[DFT-r2SCAN] MgSc₃Hf₄N₈ [R3̄m]: density = 8.97 g/cm³, energy above competing phases = 9 meV/atom, cohesive energy = 6.85 eV/atom, states at Fermi level = 0.20 per eV per atom